Simulation summary

| formula | case | method | remark | stable charge with the Fermi level at the VBM of β-Ga2O3 [e] | stable charge with the Fermi level at the CBM of β-Ga2O3 [e] |
|---|---|---|---|---|---|
| Ga vacancy near the interface of amorphous Al2O3 on β-Ga2O3(-201) | 2.3 Å into the β-Ga2O3 from interface 1 | TASK | one site in one model; shallow levels aren't counted; includes a wider rearrangement of the stack | 2 | -3 |
| interstitial H near the amorphous SiO₂/β-Ga₂O₃(010) interface | 0.6 Å into the amorphous SiO2 from interface 2, bonded to 1 O at charge +1, bonded to 1 Ga at charge -1 | HSE06 hybrid DFT | one site in one model; shallow levels aren't counted | 1 | -1 |